ωB97X-D3(BJ) gives gaseous AsI⁻ (doublet, anion of: arsenic monoiodide) a d(As–I) of 2.588 angstrom.